First-principles data

According to r2SCAN, HfTi4Zn (P4/mmm) has an optical dielectric constant (real part, 633 nm) of -4.9 and an imaginary relative permittivity (2nk) at 633 nm of 20.
At the r²SCAN shifted to the HSE06 gap level, CdHfGeO<sub>5</sub> (C2/c, No. 15) shows a direct absorption onset at α = 1 μm⁻¹ of 4.33 eV, a calculated absorption onset energy minus bandgap of 0.13 eV, a direct absorption onset at α = 10 μm⁻¹ of 5.56 eV, an optical absorption coefficient for vertical transitions at a wavelength of 589 nm of 0.00 per μm and an ideal PCE at 0.5 μm absorber thickness (direct transitions only) of 0.0 %.